* Al1 Ga1 Mg1 O4 [Cmc2$_{1}$, No. 36]: r2SCAN+rVV10 mixing energy relative to MgAl$_{2}$O$_{4}$ and MgGa$_{2}$O$_{4}$ in the Cmcm structure 5.977 meV per atom